First-principles data

According to r2SCAN+D4, Te2SO7 (Pmn21) has a calculated bandgap of 4.08 eV.

According to HSE, RbNaAl2Te4 (C2/c) has a calculated bandgap of 2.70 eV.

At the HSE level, RbPrCdS3 (P63mc) (remark: 4f levels left out) shows a calculated bandgap of 3.01 eV.

At the HSE level, orthorhombic CuGe$_{2}$O$_{5}$ (Pmma) shows a calculated bandgap of 4.17 eV.

According to r²SCAN, LiMo3N4 (Pc) has a calculated bandgap of 0.10 eV.

At the TASK level, orthorhombic Be$_{2}$GaO$_{2}$(BO$_{3}$) (Imma) shows a calculated bandgap of 5.75 eV.

According to r²SCAN, monoclinic LuNb$_{5}$C$_{6}$ (C2/m) has a calculated bandgap of 0.00 eV.

At the r²SCAN level, rhombohedral Na$_{2}$Ca$_{2}$N (R$\bar{3}$m) shows a calculated bandgap of 0.00 eV.

According to G0W0 with spin-orbit coupling, orthorhombic ordered In$_{0.5}$Ga$_{0.5}$As$_{0.5}$P$_{0.5}$ (Pmm2) has a calculated bandgap of 1.12 eV.

According to HSE, monoclinic K$_{2}$CN$_{2}$ (dipotassium cyanamide) (C2/m) has a calculated bandgap of 4.62 eV.

According to r²SCAN, triclinic In$_{4}$Ge(PF$_{6}$)$_{4}$BrF (P1) has a calculated bandgap of 4.52 eV.

At the r2SCAN+rVV10 level, rhombohedral DySi₃O (R3̄m) (remark: 4f levels left out) shows a calculated bandgap of 0.76 eV.

At the r²SCAN level, monoclinic GeSi$_{2}$N$_{4}$ (Cc) shows a calculated bandgap of 4.24 eV.

At the HSE level, monoclinic Li$_{2}$ZrS$_{3}$ (C2/m) shows a calculated bandgap of 2.32 eV.

According to r²SCAN, cubic Ca$_{3}$Hg$_{3}$Sb$_{4}$ (I$\bar{4}$3d) has a calculated bandgap of 0.42 eV.

According to HSE, orthorhombic Cs$_{2}$CuCdGaS$_{4}$ (Ima2) has a calculated bandgap of 2.97 eV.

According to r2SCAN+rVV10, orthorhombic AgC$_{4}$N$_{3}$ (silver(I) tricyanomethanide) (Ima2) has a calculated bandgap of 3.68 eV.

At the HSE level, CaCuB3As (I4/mmm) shows a calculated bandgap of 0.00 eV.

According to GW (G0W0@r2SCAN), tetragonal HgBeTe₂ (I4̄2d) (start: r²SCAN) has a calculated bandgap of 2.14 eV.

At the DD-r2SCANH with spin-orbit coupling level, rhombohedral ZnInAl$_{2}$As$_{3}$Se (R3m) shows a calculated bandgap of 1.59 eV.

According to HSE, trigonal NiPtS$_{2}$Cl$_{2}$ (P$\bar{3}$m1) has a calculated bandgap of 2.56 eV.

At the DD-RSH-CAM with spin-orbit coupling level, BeGa4S7 (C2) shows a calculated bandgap of 3.86 eV.

At the HSE06+D3 level, monoclinic C$_{14}$H$_{24}$ (C2/m) shows a calculated bandgap of 3.81 eV.